HfZrO4 in Pc, interstitial N, net spin 0 μB at charge -1 and 1 μB at charge -2 by DFT-r2SCAN (remark: one charge is never the lowest (negative U); this method missed its lab check) => transition level above valence band (-1/-2) 3.27 eV, transition level below conduction band (-1/-2) 1.20 eV
cubic O3Sc2 in Ia-3, V_Sc, 6-coordinate Sc site, mean Sc–O bond length 2.12 Å, spin-only moments 1 μB (charge +2) and 0 μB (charge +1) by DD-r²SCAN (remark: the same atoms are lower as another defect; the spin is unsure; may be a broken-symmetry spin state) => transition level above valence band (+2/+1) 1.28 eV, transition level below conduction band (+2/+1) 5.43 eV